r2SCAN+rVV10 gives Sr2MgSb2 (space group Cmc21) a √⟨u²⟩ per Cartesian component for Sr at 298 K of 0.123 Å, a √⟨u²⟩ per Cartesian component for Mg at 298 K of 0.117 Å and a √⟨u²⟩ per Cartesian component for Sb at 298 K of 0.110 Å. DFT-HSE06 gives CaMg3(CO3)4 (space group R32) an ε_inf of 2.59, an optical index n of 1.61, a Δn of 0.164, a sub-bandgap reflectance of 0.054 and an electronic polarizability of 16.7 Å³ per formula unit. Experimentally, CaMg3(CO3)4 (R32) has a refractive index of 1.617 (huntite, at 589 nm, average index of fine-grained aggregate). r2SCAN+U predicts that SrCr2SnO6 (space group R3) (at 600 K) has a κ_L ∥ a (within one 100 nm grain) of 3.2 W m-1 K-1, a grain-interior phonon thermal conductivity parallel to b at 100 nm grain size of 3.2 W m-1 K-1 and a c-axis lattice thermal conductivity of a single 100 nm grain of 3.1 W m-1 K-1. DFT-r2SCAN predicts that monoclinic ZnAs2 has an average vibrational frequency of the zinc atoms of 151 1/cm and an average vibrational frequency of the arsenic atoms of 181 1/cm. r2SCAN+rVV10 and HSE06 gives Rb2MnS2 (space group Ibam) an ε(0) of 6.8. r2SCAN+rVV10 and r2SCAN gives chalcopyrite CdSnP2 (space group I-42d) a C11 of 94.5 GPa, a C12 of 53.9 GPa, a C13 of 55.1 GPa, a C33 of 92.2 GPa, a C44 of 42.8 GPa and a C66 of 41.7 GPa. HSE06 + spin-orbit coupling predicts that electron carriers in NaP15 (space group P-1) has a Seebeck coefficient at 300 K and a carrier concentration of 1e+18 cm⁻³ of -560 uV/K, a Seebeck coefficient at 300 K and a carrier concentration of 1e+19 cm⁻³ of -363 uV/K, a Seebeck coefficient at 300 K and a carrier concentration of 1e+20 cm⁻³ of -171 uV/K and a Seebeck coefficient at 300 K and a carrier concentration of 1e+21 cm⁻³ of -48 uV/K. DFT-r2SCAN predicts that Sr2BiMnS5 (space group Cmc21) (at 300 kelvin) has a median velocity of phonons carrying heat along the best-conducting direction of 1.5 km/s and a median relaxation time τ of the heat carriers in the direction of maximum thermal conductivity of 3.8 ps. DFT-r2SCAN gives Sc3RhO6 (space group R-3) a F_vib(50 K) of 71 meV per atom, a F_vib(100 K) of 70 meV per atom, a F_vib(200 K) of 64 meV per atom, a F_vib(298 K) of 50 meV per atom, a F_vib(600 K) of -25 meV per atom and a F_vib(1000 K) of -180 meV per atom. DFT-r2SCAN gives Ba7Ir(BO3)6 (space group R-3) a max. phonon frequency of 1352 1/cm, a frequency of the highest longitudinal optical (LO) mode at the Γ point of 1351 1/cm, an average phonon frequency of 447 1/cm, a Debye temp. (from avg. phonon frequency) of 858 K, a width of the largest phonon bandgap of 183 1/cm and a zero-point vibrational energy (ZPVE) of 83.2 meV per atom. HSE06 + spin-orbit coupling gives electron carriers in CsYCdSe3 (space group Cmcm) a Seebeck coefficient at 900 K and a carrier concentration of 1e+18 cm⁻³ of -643 uV/K, a Seebeck coefficient at 900 K and a carrier concentration of 1e+19 cm⁻³ of -446 uV/K, a Seebeck coefficient at 900 K and a carrier concentration of 1e+20 cm⁻³ of -256 uV/K and a Seebeck coefficient at 900 K and a carrier concentration of 1e+21 cm⁻³ of -109 uV/K. r2SCAN+rVV10 predicts that La5InTe8 (space group I-4) (remark: without LO-TO splitting) has a maximum zone-center phonon frequency (no LO-TO splitting) of 133 1/cm.